## Cs4HF3 (Pm-3m), neutral H vacancy, 32-atom cell
r2SCAN+rVV10 results
total magnetization of the cell: 1 μB
maximum site-projected spin moment: 0.026 μB

## Cu3PSe4 (Pmn21), Fe substituting for Cu (site 2 of 2), 1 in 12
DFT-LDA results
total magnetization of the cell: 3.074 μB
maximum site-projected spin moment: 2.939 μB

## GaCrMgS<sub>4</sub> (Imma), Va<sub>Mg</sub><sup>×</sup>, 28-atom host supercell
r2SCAN+rVV10 results
total magnetization of the cell: 10 μB
maximum site-projected spin moment: 2.753 μB

## metacinnabar (HgS), Ta<sub>Hg</sub>, site fraction 1/16
r2SCAN meta-GGA results
remark: doubtful: the moment doesn't fit the electron count, so bands are partly filled on this k-mesh
total magnetization of the cell: 1.964 μB
maximum site-projected spin moment: 0.954 μB